First-principles data

crystal & theory & bulk modulus B [GPa] \\
\hline
L12 NbRu$_3$ & PBEsol & 296 \\